{"formula": "cubic PtAl7", "sg": "Fm-3m", "xc": "PET-OMat-S (machine-learned potential)", "remark": "without LO-TO splitting", "ω_max(Γ) [cm^-1]": 362}
{"formula": "tetragonal NbRuPt2", "sg": "P4/mmm", "xc": "DFT-PBEsol", "remark": "without LO-TO splitting", "ω_max(Γ) [cm^-1]": 209}